Q: What does GGA-PBE give for wolframite-type indium vanadate(010) surface [P2/c] (d_slab = 5.7 Å)?
A: The electron affinity is 5.92 eV.

Task: estimate the GGA-PBE result for C substituting for N in GaAlN2 [R-3m] (12.5% C) (remark: doubtful).
Answer: net spin moment of the cell 0.261 μB and largest spin moment on one atom 0.062 μB

Q: What does PBE+D2 give for Ti₃S₅Se [P3m1]?
A: The density of states within about 0.4 eV of the Fermi level is 0.237 states/eV per atom.

Q: What does PBE0@PBE give for La₂PbSnO₆ (lanthanum lead tin oxide) [R3̄]?
A: The computed widest gap near the Fermi level is 4.468 eV and the computed gap between filled and empty levels is 4.468 eV.

Task: estimate the GGA-PBE result for PtSeTe(112̄0) surface [P3m1] (d_slab = 3.9 Å) (remark: doubtful: it includes the strain energy of another functional's geometry).
Answer: surface energy 0.66 J/m2

Task: estimate the r²SCAN result for Sc₂Al₃GaN₆ (scandium aluminum gallium nitride) [Cm].
Answer: computed band gap 1.93 eV

Task: estimate the GGA-PBEsol result for Li₂GaAlO₄ (lithium gallium aluminum oxide) [C2/m].
Answer: static dielectric constant 13.4

Experimentally, Si3N4 (phase not stated) has a mean surface energy of 1.8 J/m² (powder, clean, not oxidised).
Task: estimate the GGA-PBEsol result for the (0001) surface of β-Si3N4 [P63/m] (5.8 Å film).
Answer: surface energy 2.81 J/m2

Task: estimate the LDA result for chalcopyrite magnesium silicon phosphide(110) surface (d_slab = 4.1 Å).
Answer: ionization energy 5.90 eV

Q: What does LDA give for an atomically thin sheet of Bi2Te3-type indium(III) telluride (thickness 1 layer)?
A: The density of states within about 0.2 eV of the Fermi level is 0.419 states/eV per atom.

Q: What does r²SCAN give for the (001) surface of ZnSnO3 [C2/m] (22.9 Å film)?
A: The electron affinity is 6.01 eV.

Q: What does LDA give for an atomically thin sheet of Janus PtSSe (4 monolayers) (remark: doubtful)?
A: The work function is 4.65 eV.

Task: estimate the r²SCAN result for the (110) surface of rock-salt LiCl [Fm-3m] (8.9 Å film).
Answer: surface energy 0.40 J/m2

Q: What does PET-OMat-S (machine-learned potential) give for intermetallic Ti₂TaNbCo₁₂ [I4/mmm]?
A: The shear modulus (Hill average) is 104.6 GPa, the Young's modulus (Hill average) is 267.9 GPa, the highest zone-centre vibration of the computed cell is 278.8 cm⁻¹ and the energy of mixing from TiNbCo6 and TiTaCo6 in the P4/mmm structure is 0.312 meV/atom.

Q: What does GGA-PBE give for MnZn₄Se₅ (manganese zinc selenide) [R3m]?
A: The net magnetic moment is 0.50 μB/atom.

Q: What does HSE06@PBE give for the (112̄0) facet of HgZnS₂ (mercury zinc sulfide) [P3m1] (d_slab = 3.9 Å)?
A: The ionization energy is 6.80 eV.